Simulation summary

HSE06-D3(BJ)//r²SCAN+rVV10 run on non-crystalline SiO2 bearing 4.1 fluorine atoms per nm², etch step (*O)2SiF2 + COF2(g) → (*O)SiF3 + *OCOF (COF2 breaking the Si-O back bond), Si center, neighbors before reaction F (1.56 Å), F (1.58 Å), O (1.60 Å) and O (1.61 Å), scission of the 1.61 Å bond, 1.45 nm² cell (remark: one edge is a state of the slab's back; one patch of a glass that a learned potential made; one site of one small amorphous model; the surface is metastable, as it has a lower form) finished: theoretical band gap of the thin slab before the reaction step, including surface states = 7.63 eV, energy of the highest occupied state of the initial slab, referenced to vacuum = -9.82 eV, LUMO level of the slab before the etch step (E_vac = 0) = -2.19 eV, theoretical band gap of the thin slab at the transition state, including surface states = 7.61 eV, theoretical electronic gap of the thin slab model with surface-bound products, counting surface states = 7.45 eV
r²SCAN+rVV10 run on Si(111), with one CH3 on each top Si atom, etch step (*Si)3Si(CH3) + HF(g) + HF(g) → (*Si)2SiF(CH3) + *SiH + HF(g) (HF breaking the Si-Si back bond, with a second HF as the proton's relay), 1.15 nm² cell (remark: its k-points omit Γ, so the gap may be too wide) finished: theoretical band gap of the thin slab before the reaction step, including surface states = 1.38 eV, theoretical electronic gap of the thin product slab (surface states included, no gas-phase products present) = 1.46 eV